Mg2Ni3Si (R-3m), (0001) surface, no spin by r2SCAN → workfunction 3.72 eV
ordered Fe3Ge0.5Si0.5 (P4/mmm), (111) face by r2SCAN → workfunction 4.30 eV
Sc6N5 (C2/m), (10-1) face by r²SCAN+rVV10 → workfunction 2.58 eV
Ti4NbIn3 (I4/mmm), (114) face by r2SCAN → workfunction 4.49 eV
Ta4W5 (I4/mmm), (301) face by r2SCAN → workfunction 4.81 eV
Fe4Co (I4/mmm), (105) face by r2SCAN → workfunction 4.90 eV
ScIr3B (Pm-3m), (110) face by r²SCAN+rVV10 → workfunction 4.72 eV
Ni2B (I4/mcm), (211) surface, no spin by r2SCAN → workfunction 5.23 eV
Hf2Mn3Ni (R-3m), (12-32) face by r2SCAN → workfunction 3.83 eV
Ni5Ge3 (C2/c), (31-3) surface, no spin by r2SCAN → workfunction 4.83 eV
Ni4Si (I4/m), (310) face, spin polarization neglected by r2SCAN → workfunction 4.89 eV
Ca3Pd2Bi3 (Cmcm), (010) surface by r²SCAN+rVV10 → workfunction 3.31 eV
ZrTc2 (P63/mmc), (10-11) surface by PBEsol → workfunction 3.63 eV
ZrWMo (Imma), (103) face by r2SCAN → workfunction 3.87 eV
YAgBi2 (P4/nmm), (102) face by r2SCAN → workfunction 4.06 eV
Nb2Ir6B (Fm-3m), (211) surface by r2SCAN → workfunction 5.00 eV
ScZr4N5 (Immm), (103) face by r2SCAN → workfunction 2.18 eV
Ba3LaIn4 (P4/mmm), (104) face by r2SCAN → workfunction 2.93 eV
cubic SrVO3 (Pm-3m), (110) surface by r2SCAN → workfunction 4.12 eV
Hf4AlC2 (Cmcm), (130) surface by r2SCAN → workfunction 3.93 eV
YZnGe (P63/mmc), (11-28) face by r2SCAN → workfunction 3.87 eV
Lu2RhAl4Si2 (I4/mmm), (001) face by r2SCAN → workfunction 2.87 eV
Ta2Nb2C3 (C2/m), (001) surface by r2SCAN → workfunction 3.43 eV
Ca3CuAg (P21/m), (10-1) face by r²SCAN+rVV10 → workfunction 3.08 eV
HfAu3 (Pmmn), (011) face by r²SCAN+rVV10 → workfunction 5.01 eV
TaRuB (Pmma), (001) surface by r2SCAN → workfunction 4.86 eV
Nb5Si4 (P41212), (110) face by r2SCAN → workfunction 4.55 eV
CaCu5 (P6/mmm), (30-31) face by r2SCAN → workfunction 3.71 eV
Zr2N (P42/mnm), (201) face by PBEsol → workfunction 3.05 eV
Fe4Ni3 (P-1), (02-1) surface by r2SCAN → workfunction 4.91 eV
SrRh3Ge2 (P6/mmm), (11-21) face by r²SCAN+rVV10 → workfunction 4.18 eV
Mg2Au (Pnma), (210) face by r2SCAN → workfunction 3.96 eV